First-principles data

compound, system, theory, remark, minimum bond length from adsorbed-species chlorine to surface iridium [Å]
"adsorbed Cl atom on Cl-precovered Ir(111), precoverage 7.8 × 10¹⁴ cm⁻²", periodic surface cell of 1.03 square nanometres, rev-vdW-DF2, the search may have missed a lower arrangement of the layer, 2.44